crystal & symmetry & system & method & remark & result \\
\hline
aqueous [Co(C3H6NO2)(H2O)4]⁺ & - & octahedral, quartet, ligand bound by 1 amine N and 1 carboxyl O; ligand, in any protonation state: β-alaninate & ωB97M-V/SMD//B3LYP-D4 with 12 explicit outer waters & - & total IAO charge on the outer water molecules 0.28 e \\
beryllium–niobium neutral-atom pair in isolation & - & lowest-lying state found, classical elastic scattering, repulsive part of the interaction, vs. relative kinetic energy & scalar-relativistic CCSD(T) & not checked against measurements & transport cross section at 100 eV 2.23 Å²; transport cross section at 300 eV 1.20 Å²; transport cross section at 1000 eV 0.529 Å²; transport cross section at 3000 eV 0.213 Å² \\
reaction 2 Ru(chd)(CO)3(g) + 9 SiH2Cl2(g) → Ru2Si3(s) + 2 C6H6(g) + 6 SiHCl3(g) + 6 CO(g) + 8 H2(g) & - & chd: 1,3-cyclohexadiene & r2SCAN+rVV10//rev-vdW-DF2 & this method missed its lab check, putting depositions too far uphill & reaction energy from total electronic energies 1.86 eV; thermodynamic driving force as ΔG of reaction at 200 °C, each gas at 1 bar -5.44 eV; thermodynamic driving force as ΔG of reaction at 300 °C, each gas at 1 bar -6.75 eV; thermodynamic driving force as ΔG of reaction at 400 °C, each gas at 1 bar -8.06 eV \\
amorphous InGaZnO_x (In/Ga/Zn molar ratio 5/1/6) & - & Zn atom (bonded to 4 O; 3.80 Å from the defect) at interstitial H (charge -1; as H on metal; nearest metals Zn at 1.6 Å, In at 2.0 Å, Zn at 3.0 Å, Ga at 3.1 Å and Zn at 3.2 Å) & r2SCAN meta-GGA & such values missed their lab check; a learned potential made the glass; usually not the lowest form at this charge & ⁶⁷Zn quadrupolar coupling constant C_Q -12.5 MHz; quadrupolar asymmetry 0.56 \\
β-Si3N4 & - & phosphorus-on-silicon substitution adjacent to a vacancy on the silicon sublattice, Cs-symmetric defect, net charge -3 & HSE06 at r2SCAN's lattice & further local modes may be missing & length of the shortest P–N bond at the defect center 1.502 angstrom \\
2H-WS2 & P63/mmc & interstitial Ru & HSE06 hybrid DFT & a lower state may be missing; less sure for a partly filled d or f shell; a charge may not be stable; this method missed its lab check & (2+/1+) defect level above the top of the valence band 0.29 eV; (2+/1+) defect level below the bottom of the conduction band 1.30 eV; (1+/0) defect level above the top of the valence band 0.49 eV; donor ionization energy (1+/0) 1.10 eV; (1-/2-) defect level above the top of the valence band 1.37 eV; (1-/2-) defect level below the bottom of the conduction band 0.22 eV \\
Co_4/α-cristobalite SiO2(101), F coverage 4.9 per nm² & - & lowest-energy structure found, unreacted with the surface & DFT (PBEsol) & the same calculation in r2SCAN+rVV10 missed its lab check; rests on an intact structure that is metastable against reacting with the surface; a cluster changed between flat and heaped in this method; the flat form isn't level & E_b = [n E_adatom/slab − E_cluster/slab − (n − 1) E_slab]/n 2.70 eV; adatom detachment energy (one atom, final state an isolated adatom) 3.75 eV; E_f/atom, referenced to the bulk metal 2.96 eV; energy released per atom on forming the adsorbed cluster from free gas-phase atoms (positive if exothermic) 2.86 eV; fragmentation energy, N → 2 + 2 atoms, both fragments adsorbed 3.53 eV \\
amorphous indium zinc oxide with an atomic In:Zn ratio of 1:2 & - & In atom (with a share of the trapped electrons; neighbours O at 2.17, 2.20, 2.34 and 2.45 Å; nearest metal Zn at 2.68 Å; 2.53 Å from the defect) at interstitial H (charge -1; as a hydroxyl; nearest metals Zn at 2.5 Å, Zn at 2.5 Å, In at 2.5 Å, Zn at 2.6 Å and Zn at 2.8 Å) & HSE06 on r2SCAN geometries & such values missed their lab check, which had only other elements; a learned potential made the glass; metals trap two of the electrons, and in HSE06 such forms are almost never as stable as charge +1 & quadrupole coupling constant C_Q of ¹¹⁵In -403 MHz; quadrupolar asymmetry 0.28 \\